DFT results

F solute at the Σ9 (114)[11̄0] STGB in bcc W, interstitial solute, areal density 4.69 nm⁻² by PBEsol with spin–orbit coupling + Landauer transport (remark: the same calculation in r2SCAN missed its lab check on pure metals' clean boundaries; the solute changed the boundary's structure; may not be converged) → impurity-induced excess boundary resistance (resistance × area) 0.31 fΩ m², resistance-area product 1.90 fΩ m², mean electron reflectivity 60.6 %, conductance per area from the Landauer formula 0.3180 ×10¹⁵ S/m²